DFT results

migration of Cr atoms along the symmetric Σ7 [-111] tilt grain boundary on the (321) plane in fcc Au
functional: GGA-PBEsol
remark: the same calculation in r2SCAN missed its lab check; may depend on the cell's width
migration energy of the substitutional chromium–gold vacancy complex along [1-45]: 0.75 eV
barrier to chromium migration by an interstitial or interstitialcy mechanism along [-111]: 0.70 eV
barrier to chromium migration by an interstitial or interstitialcy mechanism along [1-45]: 0.70 eV